## CuInUSe3 in Cmcm
r2SCAN+rVV10 results
heat of formation: -0.93 eV per atom

## Ra$_2$PbSbO$_6$ in Fm-3m
DFT (r2SCAN) results
heat of formation: -2.11 eV per atom

## NaCoNp2S4 in Cmcm
DFT (r2SCAN) results
heat of formation: -1.62 eV per atom

## K$_3$ReClF$_6$ in P4/mbm
DFT (r2SCAN) results
heat of formation: -2.65 eV per atom

## Ag$_5$NpS$_5$ in C2/m
DFT (r2SCAN) results
heat of formation: -0.56 eV per atom

## LaHgGe in C2/m
DFT (r2SCAN) results
heat of formation: -0.71 eV per atom

## Mg$_8$CoGa$_2$ in C2/m
DFT (r2SCAN) results
heat of formation: -0.02 eV per atom

## Mn$_2$O$_3$F in Imma
r2SCAN+U results
heat of formation: -2.08 eV per atom